Simulation summary

fluorinated monoclinic HfO2(-111), with 18.3 F per nm², after adding 6.1 HF per nm², one impact of a neutral 25 eV Ar atom, impacting along the normal, with in-plane distances of 1.12 Å from H (2.2 Å below the surface top) and 0.58 Å from O (2.9 Å below the surface top), at 0 K
functional: r²SCAN molecular dynamics
remark: the total energy wasn't well conserved; one trajectory, not a mean
greatest recoil energy of any of the slab's O atoms: 12.07 eV
greatest recoil energy of any of the slab's Hf atoms: 1.66 eV
greatest recoil energy of any of the slab's F atoms: 0.98 eV
greatest recoil energy of any of the slab's H atoms: 1.65 eV